DFT results

| crystal | functional | remark | length of the breaking Br-Si bond in the transition state [Å] | ν_imag of the transition state (magnitude, slab frozen) [cm-1] | Bader charge on the adsorbate in the transition state (net) [e] | zero-point energy correction to the forward activation energy [eV] |
|---|---|---|---|---|---|---|
| elementary step SiBr3* + * → SiBr2* + Br* on Mo5Si3(110) with Si termination | rev-vdW-DF2 | further bonds break past the saddle | 3.06 | 53 | -0.81 | -0.01 |